Computed values

Task: estimate the PBEsol on rescaled r²SCAN geometries result for the bound N–vacancy pair, with the vacancy on the Al site, in AlCV₂ (P6₃/mmc, #194) (N next to 2 Al and 2 V) (remark: not checked against measurements).
Answer: binding energy of interstitial N to the vacancy (positive if they attract, without zero-point energy) 0.29 eV and binding energy of interstitial N to the vacancy (positive if they attract, with zero-point energy from r2SCAN) 0.31 eV